Simulation summary

β-Si3N4(0001) slab capped with 6.0 OH/nm² and 6.0 NH/nm², etch step (*N)2(*NH)Si(OH) + HF(g) → (*N)2(*NH)SiF + H2O(g) (HF replacing OH), 1.50 nm² surface cell by r²SCAN+rVV10 (remark: not checked against measurements; the surface is metastable, as it has a lower form) → reactant adsorption energy (negative if bound) -0.59 eV, ΔE_rxn with reactants and products at infinite separation -0.32 eV
Ge(110) with one F bonded to every outermost Ge atom, etch step (*Ge)GeF3 + Br(g) → *Ge• + GeBrF3(g) (Br• breaking the last Ge-Ge back bond; once the site has reacted with 2 F2), 1.36 nm² surface cell by HSE06-D3(BJ)//r²SCAN+rVV10 (remark: not checked against measurements; without the halogen atom's spin-orbit coupling) → adsorption energy before reaction (negative if bound) -0.16 eV
hydroxylated (101) surface of α-cristobalite SiO2, 4.9 OH nm⁻², all single silanols, reaction O-H* + Co(iPr-amd)2 → O-Co(iPr-amd)* + HiPr-amd (first ligand exchange; iPr-amd = N,N'-diisopropylacetamidinato), 1.63 nm² surface cell by HSE06-D3(BJ)//r²SCAN+rVV10 (remark: not checked against measurements; its electronic state is in doubt) → adsorption energy before reaction (negative if bound) -1.03 eV
adsorbate-free InAs(110), reaction Te(C2H5)2(g) → TeC2H5* + C2H5* (dissociative adsorption; TeC2H5 goes to the In atom and C2H5 to the As atom) at two bonded surface atoms (bare In and bare As), 1.57 nm² surface cell by RPBE//r²SCAN+rVV10 (remark: not checked against measurements) → adsorption energy before reaction (negative if bound) -0.21 eV, energy change on going from the separated reactants to the product -0.31 eV
(2×1) dimer reconstruction of silicon (100) bearing one chemisorbed hydrogen atom on each dimer atom, reaction Si-H* + Ta(NMe2)5 → Si-NMe2* + TaH(NMe2)4 (ligand's swap with surface hydrogen), 1.18 nm² supercell by RPBE//r²SCAN+rVV10 (remark: not checked against measurements) → reactant adsorption energy (negative if bound) 0.62 eV, reaction energy with reactants and products at infinite separation 0.06 eV, pre-desorption reaction energy E_rxn (vs. separated reactants) 2.39 eV, desorption energy of the gaseous byproduct -2.33 eV
clean GaP(110) surface, etch step *GaF2 + HF(g) → *GaF2-F + H (on 1 P), where F is shared with Ga (HF splitting its H-F bond; once the site has reacted with 2 HF), 1.25 nm² surface cell by RPBE//r²SCAN+rVV10 (remark: not checked against measurements) → adsorption energy before reaction (negative if bound) -0.39 eV, energy change from the separated reactants to the product -0.47 eV
hydroxylated monoclinic HfO2 (-111) with terminal and bridging OH densities of 2.3 and 2.3 nm⁻² respectively, reaction O-H* + GeI4 → O-GeI3* + HI (first ligand exchange), 1.31 nm² supercell by RPBE//r²SCAN+rVV10 (remark: not checked against measurements) → reactant adsorption energy (negative if bound) 0.44 eV, reaction energy with reactants and products at infinite separation 0.73 eV, net energy change from isolated reactants to isolated products at the most favorable site examined 0.64 eV, pre-desorption reaction energy E_rxn (vs. separated reactants) 0.85 eV, desorption energy of the gaseous byproduct -0.12 eV
clean AlN(11-20) slab, reaction CBr4(g) → CBr3* + Br* (dissociative adsorption; CBr3 goes to the N atom and Br to the Al atom) at two bonded surface atoms (bare Al and bare N), 1.07 nm² supercell by r²SCAN+rVV10 (remark: not checked against measurements) → reactant adsorption energy (negative if bound) -1.10 eV, relative energy of the product (non-interacting reactants taken as zero) -3.57 eV
a-Si2N2O with coverages of 1.7 nm⁻² for NH2, 3.4 nm⁻² for OH and 3.4 nm⁻² for NH, etch step (*NH)(*O)SiF2 + H2O(g) → (*NH)SiF2(OH) + *OH (H2O breaking the Si-O back bond; once the site has reacted with 1 HF), the Si whose 1.62 Å bond is severed, initially bonded to F (1.58, 1.60 Å), O (1.62 Å) and N (1.68 Å), simulation cell of 1.18 nm² by rev-vdW-DF2//r²SCAN+rVV10 (remark: not checked against measurements; one patch of a glass that a learned potential made; one site of one small amorphous model; the surface is metastable, as it has a lower form) → reactant adsorption energy (negative if bound) -0.64 eV
bare α-Al2O3(0001), reaction SiH2Cl2 → SiH2Cl* + Cl* (dissociative adsorption), 1.37 nm² supercell by rev-vdW-DF2//r²SCAN+rVV10 (remark: not checked against measurements) → reactant adsorption energy (negative if bound) -0.87 eV, relative energy of the product (non-interacting reactants taken as zero) -1.79 eV, ΔE_rxn relative to the separated reactants, best site found -2.25 eV
otherwise clean InP(111)A-2×2, reaction AsH3(g) + Cl* → AsH2* + HCl(g) (exchange with a surface group; the molecule's H atom bonds to the surface group's Cl atom, and the rest of the molecule stays on the surface) at a surface In atom, a neighbouring P bears H, 1.80 nm² cell by r²SCAN+rVV10 (remark: not checked against measurements) → adsorption energy before reaction (negative if bound) -0.56 eV, energy of the separated products relative to the separated reactants 0.95 eV, pre-desorption reaction energy, from separated reactants to adsorbed products 0.46 eV, desorption energy E_des (gaseous product) 0.50 eV
H-covered Si(001)-2×1, reaction GeH3SiH3(g) + H* → SiH3* + GeH4(g) (exchange with a surface group; the molecule's Si atom gives one of its own H atoms to the leaving group, and takes the surface's) at a surface Ge atom next to Si, 2.36 nm² cell by HSE06-D3(BJ)//r²SCAN+rVV10 (remark: not checked against measurements) → reactant adsorption energy (negative if bound) -0.54 eV, reaction energy with reactants and products at infinite separation -0.37 eV, pre-desorption reaction energy E_rxn (vs. separated reactants) -0.59 eV, desorption energy of the gaseous byproduct 0.22 eV
bare bixbyite In2O3(111), etch step Cl2(g) → Cl (on 1 In and 1 O) + Cl (on 2 In), with the surface's In-O parted (Cl2 breaking its Cl-Cl bond), 1.78 nm² cell by RPBE//r²SCAN+rVV10 (remark: not checked against measurements) → reactant adsorption energy (negative if bound) 0.07 eV, E_rxn (product minus isolated reactants) -0.35 eV, ΔE_min of the same dissociation, separated reactants → lowest product found, any bonding -0.98 eV